First-principles data

At the ωB97M-V/C-PCM//B3LYP-D4 level, aqueous H2O2–HF oxidation of the Si–H bond of SiH(GeH3)2–H as a molecular model of SiGe (explicit solvation +3 H2O, 1 M etchant, components pre-bound, alternative to the lowest path located, one-step oxidation) (remark: this method missed its lab check) shows an overall free-energy barrier ΔG‡ (25 °C, largest climb from the reactants or any earlier minimum) of 164.6 kJ mol⁻¹.
According to r2SCAN+rVV10, the etch step SF6(g) → 3 F (each on 1 Al) + SF3 (on 1 N) (SF6 breaking its S-F bond) on bare (10-10)-oriented AlN substrate (0.93 nm² supercell) (remark: charges from the smooth valence density) has a QTAIM charge of the reacting Al atom in the transition state of 2.40 e, a QTAIM charge of the reacting N atom in the transition state of -2.30 e, a QTAIM charge of the reacting S atom in the transition state of 3.55 e and a QTAIM charge of the reacting F atom in the transition state of -0.66 e.
According to LAK on r2SCAN geometries, a Ga atom (neighbours O at 1.86, 1.95, 1.97 and 2.09 Å; H at 1.65 Å; nearest metal Ga at 2.95 Å; 1.65 Å from the defect) at an O vacancy holding one H (charge +1; as H on metal; the missing O was bonded to 3 Ga; nearest metals Ga at 1.9 Å, Ga at 2.1 Å, Ga at 2.1 Å, Ga at 3.0 Å and Ga at 3.2 Å) in amorphous Ga2O3 (remark: such values missed their lab check; a learned potential made the glass) has a quadrupole interaction constant C_Q of the ⁷¹Ga nucleus of -15.7 MHz and a quadrupolar asymmetry parameter η_Q of 0.31.
At the BEEF-vdW on rev-vdW-DF2 geometries level, an ordered monolayer of the phosphonic acid C6H2F5O3P (R-PO(OH)2 → RPO3H* + ½ H2, R = pentafluorophenyl) on bare Rh(111) substrate (coverage 2.68 molecules nm⁻², 1 per surface cell) (remark: this kind of calculation missed its lab check; such changes were mostly too negative) shows a ΔWF upon coating of -0.28 eV.
According to HSE06 ΔSCF on r2SCAN+rVV10 geometries, a surface O atom (bonded to H and Si, and to B of the adsorbate; 3.3 Å below the adsorbate-free surface's top heavy atom) beside intact adsorbed BH3 on (101) face of alpha-cristobalite SiO2 with 2.4 O-bound trimethylsilyl groups and 2.4 OH groups per square nanometre (adsorbed at a surface density of 0.61 × 10¹⁴ per cm²) (remark: its lab check passed, but had no case like this; one of several forms of this termination; at best metastable, as a reacted form is lower) has an E_B(O 1s) (adsorbate-free surface E_vac = 0, calibrated to one experimental line) of 539.25 eV and a ΔBE(O 1s) vs. the substrate peak of 2.02 eV.
At the HSE06 ΔSCF on r2SCAN+rVV10 geometries level, a surface Hf atom (bonded to 6 O, and to N of the adsorbate; 1.8 Å below the adsorbate-free surface's top heavy atom) beside intact adsorbed MeNH2 on monoclinic HfO2(-111) hydroxylated to 2.3 bridged and 2.3 terminal OH groups/nm² (adsorbed at a surface density of 0.76 × 10¹⁴ per cm²) (remark: its lab check passed, but had no case like this; its calibration, in a metal, may not carry over; less sure for a transition metal in a compound) shows an E_B(Hf 4f7/2) (adsorbate-free surface E_vac = 0, calibrated to one experimental line) of 21.40 eV.
At the HSE06-D3(BJ)//r2SCAN+rVV10 level, the reaction O-H* + ZrCp(NMe2)3 → O-Zr(C5H5)(NMe2)2* + HNMe2 (first ligand exchange) on wurtzite ZnO(10-10) with a hydroxylated surface: terminal OH 3.0 nm⁻², bridging OH 3.0 nm⁻², H2O 3.0 nm⁻² (surface cell area 1.34 nm²) (remark: r2SCAN+rVV10 missed its lab check on barriers; a higher saddle may lie on the way; the saddle covers only a later part of the step; the saddle may be that of another motion) shows an activation barrier from the start of the path of 0.41 eV, a relative energy of the transition state (zero = separated reactants) of -1.00 eV and a ΔE‡_overall, largest rise from any state to a subsequent one, desorption step included of 0.41 eV.
At the DFT-HSE06 level, F_S in 2H-MoS2 (N↑ − N↓ equivalent to 0 μB at q = +1 and 1 μB at q = 0) shows a trap level E_t − E_v (+/0) of 0.52 eV and a trap depth E_c − E_t (+/0) of 0.82 eV.
At the DFT-r2SCAN level, a suspended 1.58 nm diameter [110]-oriented nanowire of cubic TiN [Fm-3m] (periodic Ti31N31 cell of 62 atoms, current parallel to the wire, at 300 K) (remark: not checked against measurements; magnetic here, unlike the bulk, perhaps spuriously) shows a ballistic conductance at -0.2 eV relative to the Fermi level of 9.21 G₀, a ballistic conductance at -0.1 eV relative to the Fermi level of 9.42 G₀, a ballistic conductance at +0.1 eV relative to the Fermi level of 10.7 G₀ and a ballistic conductance at +0.2 eV relative to the Fermi level of 12.1 G₀.
At the DD-PBE0 on HSE06 geometries level, Sc on Mg's site next to interstitial H in MgO [Fm-3m] (charge +1, spin 1/2, about C3v symmetry, nucleus: Mg with 6 O at 2.06 to 2.14 Å, 3.62 Å from the atom with the most spin, mean of 6 alike) (remark: this charge is never the stable one; the isotropic part lacks core polarization) shows an isotropic hyperfine constant a(²⁵Mg) of -0.62 MHz and a ²⁵Mg axial hyperfine parameter b (A∥ = a + 2b) of -0.14 MHz.
According to HSE06 ΔSCF on r2SCAN+rVV10 geometries, a Br atom (bonded to Ti; one of 4 alike) of intact adsorbed TiBr4 on Si(100)(2×1) with 0.5 ML OH and 0.5 ML H paired on each dimer, with OH confined to one side of the row (adsorbed at a surface density of 0.85 × 10¹⁴ per cm²) (remark: not checked against measurements; the surface is metastable, as it has a lower form; less sure, as electrons probably drifted into a level that the hole pulls down) has an E_B(Br 3d5/2) − E_B(Br 3d5/2, Br bonded to Ti in TiBr4 gas) of -2.20 eV.
According to DFT-r2SCAN, diffusion of the pair of substitutional S and a vacancy on Al sites along the Σ3 (111)[1-10] symmetric tilt grain boundary in CsCl-type RuAl (remark: not checked against measurements; a path might leave an antisite behind; the defect's lowest form includes an antisite, and might come apart; not relaxed in its magnetic state; a lower path may exist) has a minimum migration barrier over directions, relative to the bulk value of -1.43 eV and a migration barrier in the easiest direction minus the bulk's, plus the segregation energy of -2.94 eV.
At the r2SCAN+rVV10 level, a bilayer of GaSe-type Ga2SSe (Se-Ga-Ga-S from the bottom) on PtSe2 in AbC BaaB stacking (sites lettered from the bottom, anions in capitals, strained to a common lattice) (remark: not checked against measurements) shows an energy relative to AbC AccA stacking of -3.49 meV per unit cell, an interlayer distance between facing atomic planes of 3.204 Å, an out-of-plane potential difference (top minus bottom, in vacuum) of -111.9 mV, a rigid-layer shear mode frequency of 14.5 cm^-1, a LB mode frequency (rigid-layer approximation) of 25.5 cm^-1 and a net number of electrons transferred per unit area from the lower layer to the upper layer of -2.76 ×10¹² cm⁻².
According to PBEsol ΔSCF on HSE06 geometries, an O atom (bonded to 2 Si at 1.70 to 1.75 Å, 1 Zr at 2.33 Å and 1 Hf at 2.59 Å; 2.3 Å from the defect's centre; 0.2 Å into the amorphous SiO2 from the interface) at an O vacancy (charge 0; 0.4 Å into the orthorhombic Hf0.5Zr0.5O2 from the interface) in a stack of orthorhombic Hf0.5Zr0.5O2(100) on amorphous SiO2 (remark: atoms' shifts narrowly missed their lab check; one small model of the interface; the alloy is an ordered stand-in) has an O 1s BE shift vs. the same atom without the defect of -0.45 eV, an initial-state O 1s binding energy shift relative to the same atom in the defect-free structure of -0.12 eV and a final-state contribution to the O 1s core-level shift relative to the same atom without the defect of -0.33 eV.
At the rev-vdW-DF2 level, the reaction Ru(cymene)(chd)(g) → Ru(s) + cymene(g) + C6H6(g) + H2(g) (chd: 1,3-cyclohexadiene, cymene: p-cymene) (remark: this method missed its lab check, putting depositions too far uphill) shows a ΔE_rxn (electronic) of -0.90 eV, a reaction Gibbs energy at 200 °C with all gaseous species at partial pressures of 1 bar of -2.62 eV, a reaction Gibbs energy at 300 °C with all gaseous species at partial pressures of 1 bar of -2.93 eV and a reaction Gibbs energy at 400 °C with all gaseous species at partial pressures of 1 bar of -3.24 eV.
According to ωB97M-V/C-PCM//B3LYP-D4, the aqueous oxidation of the Si-As bond of SiH2(OH)-AsH2 (a cluster model of arsenic-doped silicon) by peracetic acid with HF (3 further explicit H2O molecules, [etchant] 1 M, preassociated, alternative path, multistep oxidation pathway) (remark: this method missed its lab check; rough, as a constrained structure stands in for a saddle) has an overall free-energy barrier ΔG‡ (25 °C, largest climb from the reactants or any earlier minimum) of 89.7 kJ mol⁻¹.